| Compound | Symmetry | Case | Method | Result |
|---|---|---|---|---|
| Ta-Bi compound Ta$_{7}$Bi | #210 | treated as non-magnetic | r2SCAN | cell volume per atom 18.9 Å³/atom |
| Mn$_{3}$B$_{2}$N | #65 | - | r2SCAN | formation energy per atom -0.47 eV/atom |
| bismuth niobate (BiNbO$_{4}$) | #9 | - | r2SCAN | rigidity modulus 19 GPa; Young's modulus of elasticity 48 GPa |
| tantalum cobalt copper arsenide (TaCo$_{3}$CuAs$_{4}$) | #129 | - | r2SCAN+rVV10 | net magnetic moment μ 0.01 μB/atom |